| formula | system | theory | remark | energy of segregation from the centre of the film (negative if favourable) [eV per Sm] |
|---|---|---|---|---|
| unsupported (101) thin film of I41/amd anatase TiO₂ with a thickness of 6 metal-atom layers | 2x1 cell, bare film, Sm-doped at 2 Ti sites with 1 O vacancy, cell area 39 Å², dopants in the 2nd cation layer | r2SCAN on r2SCAN+rVV10 geometries | the same calculation in r2SCAN+rVV10 missed its lab check | -0.216 |
| m-ZrO₂ (001) slab in vacuum (P21/c, 6 cation layers) | 2×1 cell, bare, 2 Sm and 1 V_O per 54 Å² cell with Sm substituted for Zr, dopants in the outermost cation layer | LDA on r2SCAN+rVV10 geometries | the same calculation in r2SCAN+rVV10 missed its lab check; the doped film is only metastable with the dopants in the middle; includes a rearrangement of a face with the dopants in the middle | -0.639 |